Computed values

DFT-r2SCAN gives Li₃Ni₇P₄ in C2/m a density of 5.60 g/cc, an energy above the lowest-energy combination of other phases of 26 meV per atom, a cohesive energy (E_coh) of 4.22 eV atom⁻¹ and a Fermi-level density of states of 0.42 per eV per atom. r²SCANh predicts that Mg₂GeSiN₄ in Pmn2₁ has a computed E_gap of 3.9 eV. DFT-r2SCAN gives the (22-1) surface of HgZn2Se3 in Cc a surface formation energy of 0.4 J/m^2. DFT-r2SCAN predicts that TiW₃ in Immm has a ratio of the two largest principal plasma energies (smaller/larger) of 0.96, a fraction of incident solar radiation absorbed by a flat surface of 37 %, a daylight transmittance at a film thickness of 200 nm of 0.00 %, a plasmonic quality factor −ε_1/ε_2 at 555 nm of 0.00, a R(555 nm) of 56 % and a polarised reflectance contrast ΔR at 555 nm of 4 points.